According to B2GP-PLYP-D3(BJ)//ωB97X-D3(BJ), the gas-phase dissociative electron attachment e⁻ + BMe2(OSiH3) → BMe2 + SiH3O⁻ (remark: not checked against measurements) has a 0 K thermochemical threshold energy of 3.23 eV.
According to r²SCAN+rVV10, one N2 molecule in non-crystalline ZrO₂ (static geometry at the minimum-energy site of one simulation cell, centre 2.19 Å from the closest atom of the guest-free glass, closest contact N···O = 2.28 Å) (remark: a learned potential made the glass; for the intact gas, which may also react with the glass) has a highest harmonic frequency from the guest-only partial Hessian of 2410 cm^-1, a harmonic wavenumber ν̃ of the 2nd highest guest mode in a rigid glass matrix of 400 cm^-1, a 3rd highest guest harmonic frequency in the frozen-host approximation of 310 cm^-1, an ω_harm of the guest (4th highest mode, fixed host) of 230 cm^-1, an ω_harm of the guest (5th highest mode, fixed host) of 210 cm^-1 and an ω_harm of the guest (6th highest mode, fixed host) of 170 cm^-1.
At the r²SCAN+rVV10 level, Cu_2 cluster on β-Si₃N₄(10-10) with 4.5 NH₂ and 4.5 NH groups per nm² (unreacted adsorbed state) (remark: this method missed its lab check; may include a change of the surface itself; an atom lies within the surface) shows an energy of the heaped or upright form less the flat-lying form of 0.22 eV.
According to B2GP-PLYP-D3(BJ)//ωB97X-D3(BJ), non-resonant production of the fragment ion pair Ir⁺ + NH₂⁻ by electron impact on gaseous Ir(NH₂) (remark: not checked against measurements; a ground state's spin is unsure) has a 0 K thermochemical threshold energy of 11.27 eV.
According to ωB97X-D3(BJ), gaseous SO2Br2 (name: dibromodioxosulfur) has a distance from central S to ligand O of 1.419 angstrom, a distance from central S to ligand Br of 2.180 angstrom, a Br–S–Br angle of 101 °, a Br–S–O angle of 108 ° and an O–S–O angle of 123 °.
At the HSE06-D3//r²SCAN+rVV10 level, AlMe3 adsorbed on amorphous SiO2 with 4.1 OH per nm² (molecularly adsorbed at 0.69 per nm²) (remark: the same calculation in r2SCAN+rVV10 missed its lab check; one small patch, and a learned potential made the glass; counts from the monomer, though the vapour can be largely dimers; the surface is metastable, as it has a lower form; at best metastable, as a reacted form is lower in r2SCAN+rVV10) shows a binding energy to the surface (negative if bound) of -1.10 eV.
According to harmonic transition-state theory on rev-vdW-DF2, the decomposition of surface-bound MoO₂Br₂ to surface-bound MoO₂Br and Br on Mo(110) with 7.1 coadsorbed NH per nm² (supercell area of 1.12 nm²) (remark: this method missed its lab check on clean surfaces' barriers; the layer has a lower arrangement that the search missed; the layer rearranges into a higher form than its reference, and a lower one may exist; the search may have missed a lower arrangement of the layer; may be too fast, as any rise to the separated fragments isn't counted) has a log10 of the reactive sticking coefficient at 300 °C, neglecting site blocking by the layer of 0.0.
At the r²SCAN+rVV10//rev-vdW-DF2 level, H abstraction from adsorbed SiH₃OC(CH₃)(CHC(CH₃)(O)), giving SiH₂OC(CH₃)(CHC(CH₃)(O))* + H*, on Cu(111) (remark: not checked against measurements; a lower, chelated state may have been missed) shows a reaction energy relative to isolated adsorbed species, without coadsorbate interactions of -0.59 eV.